PBE gives hexagonal close-packed Mg (-3.6% biaxial strain parallel to (11-20), zero out-of-plane strain) an average Fermi velocity of 10.03 10⁵ m/s, a strain-induced change in total energy of 18.41 meV per atom and a mean in-plane normal stress in the tension-positive convention of -3.955 GPa.